DFT results

Hf2SbTe (space group P-6m2) was studied in r2SCAN with spin-orbit coupling, where its r2SCAN mean spin splitting at EF equals 96 meV.